Task: estimate the rev-vdW-DF2 result for Si<sub>2</sub>H<sub>6</sub>* → 2 SiH<sub>3</sub>* on O-precovered Ru(0001) (5.9 O/nm²) (slab area 1.02 × 10⁻¹⁴ cm² per cell) (remark: not checked against measurements; an adsorbate has partly split; it may split as it lands).
Answer: reaction energy for separately adsorbed reactants and products -0.16 eV

Task: estimate the RPBE//r2SCAN+rVV10 result for the reaction Et2S2 → C2H5S* + C2H5S* (Et2S2 = diethyl disulfide) on bare Mo(110) (1.12 nm² cell) (remark: not checked against measurements).
Answer: reaction energy to the adsorbed products, relative to the separated reactants -3.89 eV